According to DFT (r2SCAN), Na9Ag3BiNb3O16 (space group R3m) has a theoretical density of 5.18 g/cm3, a formation energy with respect to competing phases of 57 meV atom⁻¹ and a cohesive energy per atom of 4.57 eV atom⁻¹. At the r²SCAN+U+rVV10 level, KCu3O4 (space group Cmmm) shows a theoretical density of 4.38 g/cm3.